First-principles data

Calculations on MgTl2SiTeSe3 (Cm) with DFT-HSE06 yield a calculated smallest direct gap of 1.008 eV, a direction-averaged hole mass m<sub>h</sub> (harmonic mean) of 0.415 m₀ and a median photon energy of the optical transitions of 4.511 eV.

With HSE12, we obtain for Al3 Au1 In2 Se8 (P-4) (at the lattice parameters of AgAl<sub>3</sub>In<sub>2</sub>Se<sub>8</sub>) a calculated smallest direct gap of 1.982 eV and a median photon energy of the optical transitions of 6.455 eV.

Calculations on Ca1 O3 Pd1 (P6<sub>3</sub>/mmc) (at p = 8 GPa) with DFT-HSE06 yield a (V − V<sub>0</sub>)/V<sub>0</sub> of -6.578 %.

With DFT-PBEsol, we obtain for Ga1 Ni1 O6 Si2 (R3) (R3-ordered, unlike-pair fraction 23%) (remark: doubtful: the cell isn't fully relaxed) a largest single-site spin moment (m<sub>max</sub>) of 1.484 Bohr magnetons and an E<sub>rel</sub> (reference: R3 ordering, 100% unlike pairs) of -0.977 meV/atom.

With MS1, we obtain for SrCu2O3 (Pmmn) (-3% uniaxial strain along [001]) a DOS near E<sub>F</sub> (about ±0.4 eV) of 0.295 states/eV per atom.

Calculations on Sn3Cu2AgS8 (R-3m) (on the lattice of Ti3Cu2AgS8) with DFT-r2SCAN yield a DOS near E<sub>F</sub> (about ±0.4 eV) of 0.279 states/eV per atom.

Calculations on B4 Co3 Fe4 Pd1 (Amm2) with PET-OMat-S (machine-learned potential) yield a G<sub>H</sub> of 99.14 GPa, a modulus of elasticity (Hill average) of 259.1 GPa, a ν (Hill average) of 0.306, a v<sub>L</sub> (polycrystal) of 6.596 km/s, a transverse sound velocity v<sub>t</sub> of the polycrystalline aggregate of 3.484 km/s and a Θ<sub>D</sub> (elastic) of 551.1 K.

Calculations on Cd2SSe (Pmmn) with DFT-r2SCAN yield an energy relative to the ordered I41/amd structure of -1.490 meV/atom.

Calculations on Au3Cu (P21/m) with DFT-HSE06 yield a calculated band gap of 0.0 eV. Experimentally, Au3Cu (ordered L1_2, Pm-3m) has a band gap of 0 eV (metallic, no gap).

Calculations on Al4 Ir1 Pt2 (C2/m) with DFT-PBEsol yield a formation enthalpy of -0.7 eV atom⁻¹.

With MGGAC, we obtain for Y2SeH4 (R-3m) a direction-averaged hole mass m<sub>h</sub> (harmonic mean) of 0.177 m₀.

Calculations on Co5 P2 Y2 (P4/mmm) (under biaxial strain of +3% in the (001) plane, other dimensions fixed) with PBEsol+DMFT yield a largest paramagnetic-state d-shell local moment at long times of 0.537 Bohr magnetons, a largest instantaneous d-electron local moment of 1.493 Bohr magnetons and a quasiparticle mass renormalization of 1.653.

Calculations on Co2 Ir1 Nb2 Ru3 (Pmm2) (at p = 5 GPa) with DFT-PBEsol yield an average volume per atom of 13 Å³/atom.

Calculations on Cd1 Se7 Zn6 (R3m) (under biaxial strain of +1.5% in the (0001) plane) with DFT-HSE06 yield an electron effective mass of 0.13 m₀.

Calculations on FeBiO4 (I41md) with PET-OMat-S (machine-learned potential) yield a frequency of the lowest Γ-point optical mode (negative values denote imaginary frequencies) of -56.64 cm⁻¹.

With LAK, we obtain for Al4N2PSb (Amm2) a DOS near E<sub>F</sub> (about ±0.2 eV) of 0.235 states/eV per atom.